Simulation summary

According to SevenNet-l3i5 (machine-learned potential), CrMnSTe [No. 156] has a lowest q = 0 optical phonon frequency ν_opt (minus sign if imaginary) of 98.17 cm^-1.

At the GFN1-xTB (tight binding) level, GeSi₁₁ [No. 25] (+1% axial strain in the [010] direction) shows a lowest q = 0 optical phonon frequency ν_opt (minus sign if imaginary) of 79.96 cm^-1.

According to rVV10, 2H-WTe₂ (+1.5% uniaxial deformation along [11̄00], cell otherwise fixed) has a lowest q = 0 optical phonon frequency ν_opt (minus sign if imaginary) of 20.09 cm^-1.

According to PBEsol, LaN [No. 186] (lattice parameters set to AcN values) has a lowest q = 0 optical phonon frequency ν_opt (minus sign if imaginary) of 91.03 cm^-1.

At the PBEsol level, InGa₂P₃ [No. 156] (under biaxial strain of +0.5% in the (0001) plane) shows a lowest q = 0 optical phonon frequency ν_opt (minus sign if imaginary) of 55.77 cm^-1.

According to PET-OMat-S (machine-learned potential), Si3N2P2 [P21/m] (on the lattice of Ge3N2P2) has a lowest q = 0 optical phonon frequency ν_opt (minus sign if imaginary) of 100.4 cm^-1.

According to PBEsol, InGa₂B₂N₅ [No. 119] has a lowest q = 0 optical phonon frequency ν_opt (minus sign if imaginary) of 97.08 cm^-1, an average ε_∞ of 6.351 and a n_∞ (orientational average) of 2.520.

At the PBEsol level, KLaHf₂O₆ [No. 123] (at 3 gigapascals) shows a lowest q = 0 optical phonon frequency ν_opt (minus sign if imaginary) of -46.49 cm^-1.

At the GFN1-xTB (tight binding) level, Al₄P₃As [No. 38] shows a lowest q = 0 optical phonon frequency ν_opt (minus sign if imaginary) of 68.57 cm^-1.

At the PBE level, Zn₂CdO₃ [No. 36] (+3% (001) biaxial strain, out-of-plane dimension fixed) shows a lowest q = 0 optical phonon frequency ν_opt (minus sign if imaginary) of 77.89 cm^-1.

At the LDA level, SiH [P-3m1] (-3% biaxial strain in the (0001) plane) shows a lowest q = 0 optical phonon frequency ν_opt (minus sign if imaginary) of 404.0 cm^-1.

At the PBE level, SnSi₃Ge₄ [No. 25] (+2% (001) biaxial strain, out-of-plane dimension fixed) shows a lowest q = 0 optical phonon frequency ν_opt (minus sign if imaginary) of 60.47 cm^-1.